- tetragonal TiAl₃ (I4/mmm), He trapped at a vacancy of Al, the lowest of the inequivalent Al sites, He next to 4 Ti and 8 Al: r2SCAN (remark: not checked against measurements) Eb of interstitial He to the vacancy (no ZPE, Eb > 0 for attraction) 2.57 eV, vacancy trapping energy of interstitial helium with zero-point correction (positive when trapping is favorable) 2.62 eV